DFT results

| Compound | Space group | System | Method | Remark | sum of effective vacancy formation and migration energies for Rh vacancy diffusion along b at 300 °C [eV] | Effective activation energy for diffusion along b via the Si antisite-vacancy pair at 300 °C (formation + migration) [eV] | Effective Arrhenius activation energy at 300 °C for interstitial diffusion of Rh along [010], defect formation included [eV] | Effective Arrhenius activation energy at 300 °C for interstitial diffusion of Si along [010], defect formation included [eV] |
|---|---|---|---|---|---|---|---|---|
| Rh₂Si | Pnma | Si-rich by 0.2 at.% | PBEsol + dilute-defect thermodynamics | the same calculation in r2SCAN missed its lab check on diffusion in compounds | 1.68 | 1.47 | 5.50 | 2.61 |